DFT results

Within r2SCAN, the Cu–Si complex (Cu$_\text{Ga}$–Si$_\text{Ga}$) in zinc-blende gallium arsenide [#216] (defect charge of -1) (remark: such values missed their lab check; one k-point can split like atoms by about 0.3 eV) is found to have an As 3d binding energy shift relative to defect-free bulk in the initial-state approximation (single atom 1.3 Å from the defect centre) of -0.32 eV, an initial-state ΔE$_{B}$(As 3d) w.r.t. perfect crystal (avg. of 2 atoms at r = 3.1 Å from defect center, lower-valued of 2 site types at this r) of -0.71 eV, an As 3d BE(defective) − BE(pristine), initial state only, 2-atom mean for the higher-valued of 2 kinds of site at 3.1 Å from the defect centre of 0.14 eV, an As 3d binding energy shift relative to defect-free bulk in the initial-state approximation (single atom 4.1 Å from the defect centre) of -0.70 eV and an As 3d binding energy shift relative to defect-free bulk in the initial-state approximation (single atom 4.2 Å from the defect centre) of 0.18 eV.